Computed values

Q: What does PET-OMat-S (machine-learned potential) give for ruthenium on the zirconium site in reidite (zirconium silicate) (I4₁/a) (1 of 4 replaced)?
A: The substitutional energy is 10.05 eV.

Task: estimate the HSE06 hybrid DFT result for Hf₂MoPd(110) (Fm-3m) (slab thickness = 4.6 Å).
Answer: computed E_g 0.00 eV